Calculated properties

Q: What does r2SCAN meta-GGA give for L21 Fe2TiAl?
A: The formation energy is -0.26 eV/atom.

Task: estimate the r²SCAN+U result for YPtCrO5 (I4/mmm).
Answer: formation energy -2.06 eV/atom

Task: estimate the r2SCAN meta-GGA result for Mg2Ga2O5 (P21/m).
Answer: formation energy -2.50 eV/atom

Task: estimate the r²SCAN+rVV10 result for SnSiF (R-3m, no. 166).
Answer: formation energy -1.00 eV/atom

Task: estimate the r2SCAN meta-GGA result for BaHfSnTe5 (P-1, no. 2).
Answer: formation energy -0.92 eV/atom

Q: What does r2SCAN meta-GGA give for Ca2TiSe4 (Pbca)?
A: The formation energy is -1.75 eV/atom.

Q: What does r2SCAN meta-GGA give for MnCo2Ir (P4/mmm, no. 123)?
A: The formation energy is -0.22 eV/atom.

Q: What does r2SCAN meta-GGA give for ZnAlMoS4 (Imm2, no. 44)?
A: The formation energy is -0.99 eV/atom.